Computed values

crystal & case & functional & E$_{vac}$ − E$_{F}$ [eV] \\
\hline
HfPtPb intermetallic & (110)-cut slab, about 11 Å thick, with Sn for the outermost Pb & r2SCAN & 4.41 \\